Computed values

formula & case & method & Ge–Al interatomic distance (4 closest Al neighbours) [angstrom] & spring constant along the Ge–Al axis for each of the 4 nearest Al atoms [eV/Å²] \\
\hline
cubic AlAs & Ge$_\text{As}$, net charge -1 e & DFT-r2SCAN & 2.41 & 7.4 \\